Calculated properties

LaCuOSe (lanthanum copper oxyselenide) (P4/nmm), Cu$_\text{Se}^{0}$ center, 32-atom host supercell by DFT-PBE => net spin moment of the cell 1 μB, largest spin moment on one atom 0.183 μB
TiSi (Cmmm), (010) surface, 10.3 Å film by DFT (LDA) => work function 3.92 eV